Computed values

Q: What does PBEsol give for cubic Y2PtAu (Fm-3m)?
A: The density of states N(E) averaged over approximately EF ± 0.2 eV is 0.667 states/eV per atom, the ⟨vF⟩ is 5.735 10⁵ m/s, the GH is 35.00 GPa, the Young's modulus (Voigt–Reuss–Hill average) is 94.88 GPa, the C11 is 151.8 GPa and the C12 is 88.23 GPa.

Task: estimate the TASK result for BaMg2SeS2 (Immm).
Answer: average electron effective mass 0.43 m_e

Q: What does Stillinger-Weber (force field) give for rhombohedral Hg2Zn4S5Se (R3m)?
A: The frequency of the lowest Γ-point optical mode (negative values denote imaginary frequencies) is 32.19 cm⁻¹.

Q: What does r²SCAN give for rhombohedral BeZn3SeTe3 (R3m)?
A: The calculated E_gap is 1.67 eV.

Task: estimate the PBEsol result for triclinic Na2LiInBr2Cl4 (P1) (+0.8% axial strain in the [100] direction).
Answer: strain energy per atom 0.149 meV atom⁻¹ and uniaxial stress (tension positive) 0.226 GPa

Q: What does HSE06 give for trigonal Li2Nb2Se3Te (P3m1)?
A: The frequency of the lowest Γ-point optical mode (negative values denote imaginary frequencies) is 40.93 cm⁻¹.

Q: What does SevenNet-l3i5 (machine-learned potential) give for tetragonal ScPt2Ni (P4/mmm)?
A: The C44 is 76.66 GPa, the Poisson's ratio νH in the Hill approximation is 0.339, the longitudinal acoustic velocity (polycrystalline average) is 4.554 km s⁻¹, the transverse sound velocity vt of the polycrystalline aggregate is 2.246 km s⁻¹ and the Debye temperature derived from elastic moduli is 303.5 K.

Task: estimate the BEEF-vdW result for tetragonal TaRh (P4/mmm).
Answer: average volume per atom 16.0 A^3/atom

Task: estimate the WC result for ThSiSe (I4/mmm) (+4.5% shear strain between [110] and [001]).
Answer: calculated E_gap 0.00 eV

Q: What does LDA give for orthorhombic C3Si7 (Imm2)?
A: The formation enthalpy is 0.48 eV atom⁻¹.

Task: estimate the rev-vdW-DF2 result for Pb2SiGe3 (Imm2) (remark: doubtful: it includes the strain energy of another functional's geometry).
Answer: formation enthalpy 0.25 eV atom⁻¹

Q: What does r²SCAN give for tetragonal V2MoAl (P4_2/mmc)?
A: The density of states N(E) averaged over approximately EF ± 0.2 eV is 1.257 states/eV per atom.